Simulation summary

monoclinic Zr2Hf2CN3 in C2/m, (2+2) SL by MS2 (remark: doubtful: it includes the strain energy of another functional's geometry) => energy of formation -1.7 eV/atom
CdCl2, sheet by LDA (VWN) => computed smallest direct gap 3.744 eV